SrPd₂InGa₂ in P-3m1 / r²SCAN / absorption of a small sphere in water (400 to 700 nm) 27 μm²/μm³ / absorption of a small sphere in water (700 to 1350 nm) 3.2 μm²/μm³
NbPd6Al in P4/mmm / r²SCAN / absorption of a small sphere in water (400 to 700 nm) 9.3 μm²/μm³ / absorption of a small sphere in water (700 to 1350 nm) 2.6 μm²/μm³
Ca4ZnIn2 in R-3m / r²SCAN / absorption of a small sphere in water (400 to 700 nm) 27 μm²/μm³ / absorption of a small sphere in water (700 to 1350 nm) 7.7 μm²/μm³
Rb2NiBr6 in Fm-3m / r²SCAN+U+rVV10 / absorption of a small sphere in water (400 to 700 nm) 13 μm²/μm³ / absorption of a small sphere in water (700 to 1350 nm) 21 μm²/μm³
MgIrZnSi in P-3m1 / r²SCAN / absorption of a small sphere in water (400 to 700 nm) 13 μm²/μm³ / absorption of a small sphere in water (700 to 1350 nm) 5.8 μm²/μm³
Ti₂Cr₃Si in R-3m / r²SCAN / absorption of a small sphere in water (400 to 700 nm) 11 μm²/μm³ / absorption of a small sphere in water (700 to 1350 nm) 3.6 μm²/μm³
Pd₂InS₃ in P-3m1 / r²SCAN / absorption of a small sphere in water (400 to 700 nm) 14 μm²/μm³ / absorption of a small sphere in water (700 to 1350 nm) 8.7 μm²/μm³
Pd5AgAl6 in P2/m / r²SCAN / absorption of a small sphere in water (400 to 700 nm) 29 μm²/μm³ / absorption of a small sphere in water (700 to 1350 nm) 1.5 μm²/μm³
K₂CaInSb₂ in Ibam / r²SCAN+rVV10 / absorption of a small sphere in water (400 to 700 nm) 11 μm²/μm³ / absorption of a small sphere in water (700 to 1350 nm) 5.1 μm²/μm³
Cu2ZnAl in P4/mmm / r²SCAN / absorption of a small sphere in water (400 to 700 nm) 11 μm²/μm³ / absorption of a small sphere in water (700 to 1350 nm) 6.0 μm²/μm³
LaZnIn₄ in P2₁/m / r²SCAN / absorption of a small sphere in water (400 to 700 nm) 11 μm²/μm³ / absorption of a small sphere in water (700 to 1350 nm) 3.3 μm²/μm³
TaNi₂Te₂ in Pnma / r²SCAN+rVV10 / absorption of a small sphere in water (400 to 700 nm) 11 μm²/μm³ / absorption of a small sphere in water (700 to 1350 nm) 3.4 μm²/μm³
Sc5Mg4Hf in P4/mmm / r²SCAN / absorption of a small sphere in water (400 to 700 nm) 23 μm²/μm³ / absorption of a small sphere in water (700 to 1350 nm) 6.3 μm²/μm³
Zr₃RhAu₂Al₃ in P-62m / r²SCAN / absorption of a small sphere in water (400 to 700 nm) 15 μm²/μm³ / absorption of a small sphere in water (700 to 1350 nm) 5.0 μm²/μm³
La2Mg4IrCu in Amm2 / r²SCAN / absorption of a small sphere in water (400 to 700 nm) 18 μm²/μm³ / absorption of a small sphere in water (700 to 1350 nm) 5.3 μm²/μm³
Ta2Mo in Cmcm / r²SCAN / absorption of a small sphere in water (400 to 700 nm) 13 μm²/μm³ / absorption of a small sphere in water (700 to 1350 nm) 4.8 μm²/μm³
Ru₂SnP in Pmmn / r²SCAN / absorption of a small sphere in water (400 to 700 nm) 13 μm²/μm³ / absorption of a small sphere in water (700 to 1350 nm) 6.2 μm²/μm³
Hf₂PS₂ in R-3m / r²SCAN+rVV10 / absorption of a small sphere in water (400 to 700 nm) 16 μm²/μm³ / absorption of a small sphere in water (700 to 1350 nm) 8.1 μm²/μm³
Sc2Co3Ru in P63/mmc / r²SCAN / absorption of a small sphere in water (400 to 700 nm) 12 μm²/μm³ / absorption of a small sphere in water (700 to 1350 nm) 3.9 μm²/μm³
Ta₆Ru₅Pd in Immm / r²SCAN / absorption of a small sphere in water (400 to 700 nm) 9.5 μm²/μm³ / absorption of a small sphere in water (700 to 1350 nm) 5.4 μm²/μm³
La3Au2Ga4 in C2/m / r²SCAN / absorption of a small sphere in water (400 to 700 nm) 17 μm²/μm³ / absorption of a small sphere in water (700 to 1350 nm) 4.0 μm²/μm³
Ni₂SbTe₂ in P6₃/mmc / r²SCAN+rVV10 / absorption of a small sphere in water (400 to 700 nm) 15 μm²/μm³ / absorption of a small sphere in water (700 to 1350 nm) 5.0 μm²/μm³
La4BiTe2Se in P2/m / r²SCAN+rVV10 / absorption of a small sphere in water (400 to 700 nm) 13 μm²/μm³ / absorption of a small sphere in water (700 to 1350 nm) 19 μm²/μm³
Sm₂MnGa₆ in Fm-3m / r²SCAN / absorption of a small sphere in water (400 to 700 nm) 11 μm²/μm³ / absorption of a small sphere in water (700 to 1350 nm) 5.0 μm²/μm³